Computed values

When MgMn2Au9 (P4/mmm) is calculated with r2SCAN + SOC, the magnetic anisotropy constant is 0.037 MJ/m³ and the magnetic anisotropy energy is 0.024 meV per magnetic atom.